{"formula": "orthorhombic SrH2", "xc": "HSE06@PBE", "calculated min. direct gap [eV]": 4.957}
{"formula": "VCoP", "sg": "Pnma", "xc": "GGA-PBE", "magnetic moment per atom [μ_B/atom]": 0.10}
{"formula": "ordered In0.5Ga0.5S", "case": "freestanding sheet, +1% biaxial strain in its plane", "xc": "r²SCAN", "remark": "doubtful", "ionization energy [eV]": 6.70}
{"formula": "Ge2Si3C3Sn2", "sg": "P3m1", "case": "+1.5% biaxial strain in the (0001) plane", "xc": "rev-vdW-DF2", "density of states within about 0.2 eV of the Fermi energy [states/eV per atom]": 0.167, "energy difference ΔE with respect to the unstrained lattice [meV atom⁻¹]": 4.912, "direction-averaged in-plane stress σ_ip (positive for tension) [GPa]": 3.239}
{"formula": "Sn2AsBr", "sg": "Amm2", "case": "at 1 GPa", "xc": "LDA", "remark": "doubtful", "density of states within about 0.2 eV of the Fermi energy [states/eV per atom]": 0.203}
{"formula": "NaAgO", "sg": "I4/mmm", "case": "started as I4/mmm", "xc": "r²SCAN", "lattice parameter along the a axis [Å]": 9.415, "c-axis lattice parameter [Å]": 4.594, "calculated density [g/cm3]": 4.790, "average nearest-neighbor distance ⟨d_NN⟩ [Å]": 2.148, "shortest interatomic distance involving Ag [Å]": 2.064, "experiment": "a = 9.52, c = 4.617 Å"}
{"formula": "wurtzite CdSe", "xc": "GGA-PBEsol", "wavenumber of the lowest-lying optical phonon at the Brillouin zone centre (negative if imaginary) [1/cm]": 32.70}
{"formula": "CdSeO4", "sg": "Cmcm", "case": "+2.25% uniaxial strain along [100]", "xc": "PBE+D3", "effective mass of electrons [m0]": 0.35}